Computed values

Crystal	Case	Functional	Remark	Result
Cu + Ag system (two neutral atoms in free space)	lowest electronic state found, relative to the separate atoms	scalar-relativistic LDA	not checked against measurements	energy relative to the separated atoms at R = 2.2 Å -2.467 eV
Se + Xe system (two neutral atoms in free space)	lowest electronic state found, relative to the separate atoms	scalar-relativistic LDA	not checked against measurements	energy relative to the separated atoms at R = 0.7 Å 901.6 eV; energy relative to the separated atoms at R = 0.8 Å 548.0 eV; energy relative to the separated atoms at R = 0.9 Å 341.9 eV; energy relative to the separated atoms at R = 1 Å 221.9 eV; energy relative to the separated atoms at R = 1.1 Å 148.5 eV; energy relative to the separated atoms at R = 1.2 Å 101.0 eV
Ne + Ca system (two neutral atoms in free space)	lowest electronic state found, relative to the separate atoms	scalar-relativistic r²SCAN	not checked against measurements	energy relative to the separated atoms at R = 1.5 Å 6.672 eV; energy relative to the separated atoms at R = 1.6 Å 4.330 eV; energy relative to the separated atoms at R = 1.8 Å 1.848 eV; energy relative to the separated atoms at R = 2 Å 0.851 eV; energy relative to the separated atoms at R = 2.2 Å 0.458 eV; energy relative to the separated atoms at R = 2.4 Å 0.293 eV
P + Sr system (two neutral atoms in free space)	lowest electronic state found, relative to the separate atoms	scalar-relativistic CCSD(T)	not checked against measurements; less sure, as one determinant describes the pair poorly	energy relative to the separated atoms at R = 2.4 Å -0.449 eV
Sr + Sb system (two neutral atoms in free space)	lowest electronic state found, relative to the separate atoms	scalar-relativistic CCSD(T)	not checked against measurements	energy relative to the separated atoms at R = 0.4 Å 5392.7 eV; energy relative to the separated atoms at R = 0.45 Å 3829.1 eV; energy relative to the separated atoms at R = 0.5 Å 2816.5 eV; energy relative to the separated atoms at R = 0.6 Å 1635.3 eV; energy relative to the separated atoms at R = 0.7 Å 985.3 eV; energy relative to the separated atoms at R = 0.8 Å 595.7 eV
P + Nb system (two neutral atoms in free space)	lowest electronic state found, relative to the separate atoms	scalar-relativistic PBE0	not checked against measurements	energy relative to the separated atoms at R = 0.2 Å 11189.0 eV; energy relative to the separated atoms at R = 0.25 Å 6850.7 eV; energy relative to the separated atoms at R = 0.3 Å 4476.1 eV; energy relative to the separated atoms at R = 0.35 Å 3099.1 eV; energy relative to the separated atoms at R = 0.4 Å 2235.5 eV; energy relative to the separated atoms at R = 0.45 Å 1612.4 eV
an isolated pair of neutral Ba atoms	lowest electronic state found, relative to the separate atoms	scalar-relativistic Hartree-Fock	not checked against measurements	energy relative to the separated atoms at R = 2.4 Å 5.440 eV; energy relative to the separated atoms at R = 2.6 Å 3.277 eV; energy relative to the separated atoms at R = 2.8 Å 2.032 eV; energy relative to the separated atoms at R = 3 Å 1.306 eV; energy relative to the separated atoms at R = 3.25 Å 0.792 eV
N + Kr system (two neutral atoms in free space)	lowest electronic state found, relative to the separate atoms	scalar-relativistic Hartree-Fock	not checked against measurements	energy relative to the separated atoms at R = 1.5 Å 7.686 eV; energy relative to the separated atoms at R = 1.6 Å 6.345 eV; energy relative to the separated atoms at R = 1.8 Å 4.963 eV; energy relative to the separated atoms at R = 2 Å 2.923 eV; energy relative to the separated atoms at R = 2.2 Å 1.641 eV; energy relative to the separated atoms at R = 2.4 Å 0.895 eV
H + Lu system (two neutral atoms in free space)	lowest electronic state found, relative to the separate atoms	scalar-relativistic r²SCAN	not checked against measurements	energy relative to the separated atoms at R = 0.07 Å 7825.2 eV; energy relative to the separated atoms at R = 0.1 Å 4466.6 eV; energy relative to the separated atoms at R = 0.125 Å 3068.6 eV; energy relative to the separated atoms at R = 0.15 Å 2211.0 eV; energy relative to the separated atoms at R = 0.2 Å 1239.9 eV; energy relative to the separated atoms at R = 0.25 Å 749.4 eV
an isolated pair of neutral Ne and Lu atoms	lowest electronic state found, relative to the separate atoms	scalar-relativistic PBE0	not checked against measurements	energy relative to the separated atoms at R = 1.2 Å 32.33 eV; energy relative to the separated atoms at R = 1.3 Å 21.10 eV; energy relative to the separated atoms at R = 1.4 Å 13.69 eV; energy relative to the separated atoms at R = 1.5 Å 8.877 eV; energy relative to the separated atoms at R = 1.6 Å 5.780 eV; energy relative to the separated atoms at R = 1.8 Å 2.555 eV
He + Ca system (two neutral atoms in free space)	lowest electronic state found, relative to the separate atoms	scalar-relativistic LDA	not checked against measurements	energy relative to the separated atoms at R = 2 Å 0.603 eV; energy relative to the separated atoms at R = 2.2 Å 0.419 eV; energy relative to the separated atoms at R = 2.4 Å 0.299 eV; energy relative to the separated atoms at R = 2.6 Å 0.208 eV; energy relative to the separated atoms at R = 2.8 Å 0.139 eV; energy relative to the separated atoms at R = 3 Å 0.088 eV
Li + Xe system (two neutral atoms in free space)	lowest electronic state found, relative to the separate atoms	scalar-relativistic Hartree-Fock	not checked against measurements	energy relative to the separated atoms at R = 1.4 Å 13.60 eV; energy relative to the separated atoms at R = 1.5 Å 9.860 eV; energy relative to the separated atoms at R = 1.6 Å 7.119 eV; energy relative to the separated atoms at R = 1.8 Å 3.702 eV; energy relative to the separated atoms at R = 2 Å 1.956 eV; energy relative to the separated atoms at R = 2.2 Å 1.082 eV
La + Au system (two neutral atoms in free space)	lowest electronic state found, relative to the separate atoms	scalar-relativistic CCSD(T)	not checked against measurements	energy relative to the separated atoms at R = 1 Å 348.1 eV; energy relative to the separated atoms at R = 1.1 Å 217.5 eV; energy relative to the separated atoms at R = 1.2 Å 137.4 eV; energy relative to the separated atoms at R = 1.3 Å 87.55 eV; energy relative to the separated atoms at R = 1.4 Å 56.03 eV; energy relative to the separated atoms at R = 1.5 Å 35.77 eV
Mn + As system (two neutral atoms in free space)	lowest electronic state found, relative to the separate atoms	scalar-relativistic LDA	not checked against measurements	energy relative to the separated atoms at R = 1.2 Å 37.69 eV; energy relative to the separated atoms at R = 1.3 Å 22.89 eV; energy relative to the separated atoms at R = 1.4 Å 12.95 eV; energy relative to the separated atoms at R = 1.5 Å 6.575 eV; energy relative to the separated atoms at R = 1.6 Å 2.565 eV; energy relative to the separated atoms at R = 1.8 Å -1.333 eV
Zr + Mo system (two neutral atoms in free space)	lowest electronic state found, relative to the separate atoms	scalar-relativistic PBE0	not checked against measurements	energy relative to the separated atoms at R = 1.3 Å 38.08 eV; energy relative to the separated atoms at R = 1.4 Å 21.03 eV; energy relative to the separated atoms at R = 1.5 Å 10.57 eV; energy relative to the separated atoms at R = 1.6 Å 4.400 eV; energy relative to the separated atoms at R = 1.8 Å -1.093 eV; energy relative to the separated atoms at R = 2 Å -2.550 eV
Be + Ga system (two neutral atoms in free space)	lowest electronic state found, relative to the separate atoms	scalar-relativistic CCSD(T)	not checked against measurements	energy relative to the separated atoms at R = 0.8 Å 59.78 eV; energy relative to the separated atoms at R = 0.9 Å 39.15 eV; energy relative to the separated atoms at R = 1 Å 26.63 eV; energy relative to the separated atoms at R = 1.1 Å 18.48 eV; energy relative to the separated atoms at R = 1.2 Å 12.88 eV; energy relative to the separated atoms at R = 1.3 Å 8.925 eV
Ge + Br system (two neutral atoms in free space)	lowest electronic state found, relative to the separate atoms	scalar-relativistic LDA	not checked against measurements	energy relative to the separated atoms at R = 1.2 Å 50.49 eV; energy relative to the separated atoms at R = 1.3 Å 31.79 eV; energy relative to the separated atoms at R = 1.4 Å 19.21 eV; energy relative to the separated atoms at R = 1.5 Å 10.75 eV; energy relative to the separated atoms at R = 1.6 Å 5.097 eV; energy relative to the separated atoms at R = 1.8 Å -1.087 eV
an isolated pair of neutral He and F atoms	lowest electronic state found, relative to the separate atoms	scalar-relativistic Hartree-Fock	not checked against measurements	energy relative to the separated atoms at R = 0.25 Å 296.3 eV; energy relative to the separated atoms at R = 0.3 Å 191.8 eV; energy relative to the separated atoms at R = 0.35 Å 127.7 eV; energy relative to the separated atoms at R = 0.4 Å 87.16 eV; energy relative to the separated atoms at R = 0.45 Å 61.05 eV; energy relative to the separated atoms at R = 0.5 Å 44.00 eV
an isolated pair of neutral Br and Ba atoms	lowest electronic state found, relative to the separate atoms	scalar-relativistic r²SCAN	not checked against measurements	energy relative to the separated atoms at R = 1.3 Å 80.50 eV; energy relative to the separated atoms at R = 1.4 Å 56.19 eV; energy relative to the separated atoms at R = 1.5 Å 38.93 eV; energy relative to the separated atoms at R = 1.6 Å 26.48 eV; energy relative to the separated atoms at R = 1.8 Å 10.95 eV; energy relative to the separated atoms at R = 2 Å 2.860 eV
Ti + Os system (two neutral atoms in free space)	lowest electronic state found, relative to the separate atoms	scalar-relativistic r²SCAN	not checked against measurements; r2SCAN's free Ti atom has a configuration that isn't the lowest in CCSD(T); lacks spin-orbit coupling, which matters here	energy relative to the separated atoms at R = 1 Å 126.3 eV; energy relative to the separated atoms at R = 1.1 Å 73.04 eV; energy relative to the separated atoms at R = 1.2 Å 40.59 eV; energy relative to the separated atoms at R = 1.3 Å 20.71 eV; energy relative to the separated atoms at R = 1.4 Å 8.740 eV; energy relative to the separated atoms at R = 1.5 Å 1.754 eV
an isolated pair of neutral Cu and Cd atoms	lowest electronic state found, relative to the separate atoms	scalar-relativistic Hartree-Fock	not checked against measurements	energy relative to the separated atoms at R = 2.2 Å 1.019 eV; energy relative to the separated atoms at R = 2.4 Å 0.482 eV
Ni + Zn system (two neutral atoms in free space)	lowest electronic state found, relative to the separate atoms	scalar-relativistic Hartree-Fock	not checked against measurements	energy relative to the separated atoms at R = 2 Å 2.785 eV; energy relative to the separated atoms at R = 2.2 Å 1.623 eV
I + Hf system (two neutral atoms in free space)	lowest electronic state found, relative to the separate atoms	scalar-relativistic LDA	not checked against measurements	energy relative to the separated atoms at R = 0.9 Å 455.4 eV; energy relative to the separated atoms at R = 1 Å 292.0 eV
Ne + Co system (two neutral atoms in free space)	lowest electronic state found, relative to the separate atoms	scalar-relativistic Hartree-Fock	not checked against measurements	energy relative to the separated atoms at R = 0.45 Å 731.7 eV; energy relative to the separated atoms at R = 0.5 Å 525.7 eV; energy relative to the separated atoms at R = 0.6 Å 293.5 eV; energy relative to the separated atoms at R = 0.7 Å 178.7 eV; energy relative to the separated atoms at R = 0.8 Å 114.4 eV; energy relative to the separated atoms at R = 0.9 Å 73.96 eV